Computed values

formula; space group; functional; CBM effective mass [m_0]
Cl7 K3 V1; Cm, #8; r2SCAN+U+rVV10; 6.00
Y2MgCoO6; P21/c; r2SCAN+U; 5.00
Sr3Ga2As4; C2/c; r2SCAN+rVV10; 0.39
Cl6 Na2 Pb1 V1; R3, #146; r2SCAN+U+rVV10; 1.20